DFT results

r2SCAN meta-GGA run on Re25Cd4(100) surface (space group I-43m, no. 217) finished: surface energy = 2.54 J/m2